DFT results

| Compound | Space group | Functional | Result |
|---|---|---|---|
| C15 Laves phase BaPd2 | Fd-3m | r2SCAN meta-GGA | ρph(300 K) along the best-conducting direction (r2SCAN) 37.21 μΩ cm |
| tetragonal Mg7Mo5Rh8 | P4/mmm | r2SCAN meta-GGA | width of the hyperbolic energy window 0.00 eV; chroma 4; L* value 80; colour coordinate a* 4; b* value 2; lowest of the three principal plasma energies 2.09 eV |